InCdLiSe3 in #8 by r2SCAN+rVV10 → shear modulus 14 GPa, Young's modulus 38 GPa
In2Ca3Ge3O12 garnet, start: r²SCAN by GW (G0W0@r2SCAN) → theoretical band gap 5.44 eV
face-centered cubic Ir (111) by r2SCAN (remark: on (111)) → barrier to splitting gaseous CO2 in r2SCAN 0.658 eV, barrier to splitting adsorbed CO2 in r2SCAN 0.75 eV, transition-state energy for splitting CO2 in r2SCAN 0.66 eV, energy of CO2's fragments side by side in r2SCAN -0.82 eV
clinopyroxene MnCaSi2O6 by r2SCAN+U → energy of a vacancy of O in a face 5.46 eV
orthorhombic SrSnO3 in Pnma by PBEsol → net magnetic moment 0.00 μB/atom
Ti7Mg2O15 in #11 by r2SCAN → density 3.77 g/cm³, energy above competing phases -1 meV/atom, cohesive energy 6.55 eV/atom, states at Fermi level 0.17 per eV per atom
IrBi7Sb24S48 in #1 by r2SCAN+D4 → bulk modulus 27 GPa
TlPdBa (001) in #57 by r2SCAN → work function 2.82 eV
PdMgLiSb in #216, compare: mixture by PBEsol against the same mixture relaxed again → energy in PBEsol above the mixture of its competing phases 49 meV per atom
CuZr4O2 in #63 by r2SCAN → shear modulus 80 GPa, Young's modulus 209 GPa
BeTaB in #187 by r2SCAN → formation energy -0.73 eV/atom
TlNb12Te16 in Cm by r2SCAN+rVV10 → bulk modulus 69 GPa